Calculated properties

r²SCAN+rVV10 predicts that a-Hf₀.₄Ba₀.₃₄La₀.₂₆O₁.₅₃ (remark: a learned potential made the glass) has a mass per unit volume of 6.957 g/cc, a modulus of elasticity in tension of 73.0 GPa, a mean coordination of the cations of 6.36, an average bond length of 2.440 angstrom and a formation energy per atom (E_form) of -3.55 eV atom⁻¹.
r²SCAN predicts that Fe₀.₆₁Co₀.₁₈P₀.₁₄Ta₀.₀₇ metallic glass (remark: a learned potential made the glass) has a mass per unit volume of 8.468 g/cc, a mean coordination number of 12.5, an average bond length of 2.587 angstrom and a formation energy per atom (E_form) of -0.0786 eV atom⁻¹.
r²SCAN+rVV10 gives a-Te₀.₅As₀.₂₂S₀.₂₂Se₀.₀₆ (remark: a learned potential made the glass) a mass per unit volume of 4.791 g/cc, a modulus of elasticity in tension of 18.1 GPa, a mean coordination number of 2.29, an average bond length of 2.555 angstrom and a formation energy per atom (E_form) of 0.0461 eV atom⁻¹.
r²SCAN with HSE06's shift predicts that amorphous Si73La27 oxide (remark: a learned potential made the glass) has a RI at 633 nm of 1.661.
r²SCAN predicts that amorphous silicon barium oxynitride (Ba/(Si+Ba) = 0.25, N/(N+O) = 0.36) (remark: a learned potential made the glass) has a total dielectric constant (electronic + ionic) of 8.94.
r²SCAN with HSE06's shift predicts that amorphous Ge44Se44Te12 (remark: a learned potential made the glass) has a RI at 1550 nm of 3.429.
r²SCAN+rVV10 gives amorphous Si74Y26 oxide (remark: a learned potential made the glass) a mass per unit volume of 3.004 g/cc, a modulus of elasticity in tension of 72.2 GPa, a mean coordination of the cations of 4.52, an average bond length of 1.852 angstrom and a formation energy per atom (E_form) of -3.17 eV atom⁻¹.
r²SCAN with HSE06's shift predicts that a-Hf₀.₇₇Al₀.₁₅Mg₀.₀₈O₁.₈₅ (remark: a learned potential made the glass) has a calculated Tauc gap energy ET of 5.57 eV and a RI at 633 nm of 2.030.
r²SCAN+rVV10 predicts that amorphous Sn65Ge30Ga5 oxide (remark: a learned potential made the glass) has a mass per unit volume of 5.861 g/cc, a modulus of elasticity in tension of 98.0 GPa, a mean coordination of the cations of 5.40, an average bond length of 1.993 angstrom and a formation energy per atom (E_form) of -1.72 eV atom⁻¹.
r²SCAN with HSE06's shift predicts that amorphous Al78P12Si10 oxide (remark: a learned potential made the glass) has a calculated Tauc gap energy ET of 6.07 eV and a RI at 633 nm of 1.606.
r²SCAN with HSE06's shift predicts that a-Sn₀.₇₃In₀.₁₆Ga₀.₁₁Ox (remark: a learned potential made the glass) has a RI at 633 nm of 2.068.
r²SCAN+rVV10 predicts that amorphous As50Te32Se18 (remark: a learned potential made the glass) has a mass per unit volume of 5.051 g/cc, a modulus of elasticity in tension of 19.3 GPa, a mean coordination number of 2.52, an average bond length of 2.557 angstrom and a formation energy per atom (E_form) of 0.0741 eV atom⁻¹.
r²SCAN+rVV10 gives a-Sn₀.₃₈In₀.₃₇Ge₀.₁₉Al₀.₀₆O₁.₇₈ (remark: a learned potential made the glass) a mass per unit volume of 6.149 g/cc, a modulus of elasticity in tension of 112 GPa, a mean coordination of the cations of 5.49, an average bond length of 2.046 angstrom and a formation energy per atom (E_form) of -1.83 eV atom⁻¹.
HSE06 gives a-Se₀.₈₃Ge₀.₁₇ (remark: a learned potential made the glass) a calculated band gap Eg excluding band-tail states of 2.31 eV.
r²SCAN with HSE06's shift predicts that amorphous Si93Li7 oxide (remark: a learned potential made the glass) has a calculated Tauc gap energy ET of 7.74 eV and a RI at 633 nm of 1.470.
r²SCAN+rVV10 gives a-Hf₀.₇₂Mg₀.₂₃Sc₀.₀₅O₁.₇₅ (remark: a learned potential made the glass) a mass per unit volume of 8.184 g/cc, a modulus of elasticity in tension of 144 GPa, a mean coordination of the cations of 6.01, an average bond length of 2.093 angstrom and a formation energy per atom (E_form) of -3.60 eV atom⁻¹.
r²SCAN with HSE06's shift predicts that a-Ta₀.₆₅Zr₀.₂₇La₀.₀₈O₂.₂₉ (remark: a learned potential made the glass) has a calculated Tauc gap energy ET of 4.79 eV and a RI at 633 nm of 2.143.
r²SCAN+rVV10 predicts that a-Zr₀.₅Si₀.₂₆La₀.₂₄O₁.₈₈ (remark: a learned potential made the glass) has a mass per unit volume of 4.848 g/cc, a modulus of elasticity in tension of 90.8 GPa, a mean coordination of the cations of 5.85, an average bond length of 2.141 angstrom and a formation energy per atom (E_form) of -3.51 eV atom⁻¹.
r²SCAN gives a-Hf₀.₂₇Ta₀.₂₇Ti₀.₂₄La₀.₂₂O₂.₀₂ (remark: a learned potential made the glass) a total dielectric constant (electronic + ionic) of 21.1.
r²SCAN gives a-Ge₀.₄₂Se₀.₃₄As₀.₂₄ (remark: a learned potential made the glass) a total dielectric constant (electronic + ionic) of 19.7.
r²SCAN+rVV10 predicts that amorphous Hf44Zr35Y21 oxynitride with 8% N (remark: a learned potential made the glass) has a mass per unit volume of 7.238 g/cc, a modulus of elasticity in tension of 141 GPa, a mean coordination of the cations of 6.37, an average bond length of 2.165 angstrom and a formation energy per atom (E_form) of -3.56 eV atom⁻¹.
r²SCAN with HSE06's shift predicts that non-crystalline SiBOx (Si:B = 54:46) (remark: a learned potential made the glass) has a calculated Tauc gap energy ET of 8.23 eV and a RI at 633 nm of 1.460.
r²SCAN with HSE06's shift gives a-Se₀.₅₄S₀.₃₁Ge₀.₀₈P₀.₀₇ (remark: a learned potential made the glass; this method failed a lab check: Tauc gap, between like materials) a calculated Tauc gap energy ET of 1.76 eV.
r²SCAN+rVV10 predicts that amorphous silicon-carbon-hydrogen (73 at.% Si, 20 at.% C and 7 at.% H, mass density 2.239 g cm⁻³) (remark: a learned potential made the glass) has a modulus of elasticity in tension of 118 GPa, an average bond length of 2.189 angstrom, a formation energy per atom (E_form) of 0.273 eV atom⁻¹ and a pressure of -4.4 GPa.
r²SCAN with HSE06's shift gives amorphous aluminum silicon oxynitride (Si/(Al+Si) = 0.28, N/(N+O) = 0.19) (remark: a learned potential made the glass) a calculated Tauc gap energy ET of 5.16 eV and a RI at 633 nm of 1.707.
r²SCAN+rVV10 gives a-Zn₀.₃₆Ga₀.₂₅Si₀.₂₅Sn₀.₁₄O₁.₅₂ (remark: a learned potential made the glass) a mass per unit volume of 4.724 g/cc, a modulus of elasticity in tension of 93.7 GPa, a mean coordination of the cations of 4.47, an average bond length of 1.893 angstrom and a formation energy per atom (E_form) of -2.11 eV atom⁻¹.
r²SCAN predicts that amorphous silicon lanthanum oxynitride (La/(Si+La) = 0.39, N/(N+O) = 0.2) (remark: a learned potential made the glass) has a total dielectric constant (electronic + ionic) of 13.9.
r²SCAN with HSE06's shift predicts that a-Se₀.₆₈Ge₀.₂₁Sb₀.₁₁ (remark: a learned potential made the glass) has a RI at 1550 nm of 2.628.
r²SCAN+rVV10 predicts that amorphous In77Hf16Ga7 oxide (remark: a learned potential made the glass) has a mass per unit volume of 7.149 g/cc, a modulus of elasticity in tension of 107 GPa, a mean coordination of the cations of 5.57, an average bond length of 2.131 angstrom and a formation energy per atom (E_form) of -2.14 eV atom⁻¹.
r²SCAN with HSE06's shift predicts that a-Se₀.₆₃Sb₀.₂₂Ge₀.₁₅ (remark: a learned potential made the glass) has a RI at 1550 nm of 2.772.
r²SCAN with HSE06's shift gives amorphous Al37B33Si22La8 oxide (remark: a learned potential made the glass) a RI at 633 nm of 1.599.
r²SCAN predicts that amorphous aluminum lanthanum oxynitride (La/(Al+La) = 0.46, N/(N+O) = 0.1) (remark: a learned potential made the glass) has a total dielectric constant (electronic + ionic) of 16.7.